DFT results

Calculations on Sc$_2$O$_2$S (Fddd) with r2SCAN shifted to the HSE06 gap yield a zero-frequency electronic refractive index of 2.36, an electronic contribution to the dielectric constant of 5.57, a refractive index at 589 nm of 2.46, a long-wavelength birefringence of 0.112, a birefringence value (Δn) at λ = 589 nm of 0.137 and an Abbe coefficient of 19.